First-principles data

| Crystal | System | Theory | Si-Ge distance at the transition state (a bond that the reaction forms) [Å] | Cl-Ge distance at the transition state (a bond that the reaction forms) [Å] | Si-Cl distance at the transition state (a bond that the reaction breaks) [Å] | Lower bound on the transition state's imaginary frequency [cm-1] |
|---|---|---|---|---|---|---|
| otherwise H-passivated Si(110) surface | reaction SiHCl3(g) → SiHCl2* + Cl* (dissociative adsorption) at two bonded surface atoms (bare Ge and bare Ge), 1.25 nm² cell | r2SCAN+rVV10 | 2.79 | 2.49 | 2.23 | 71 |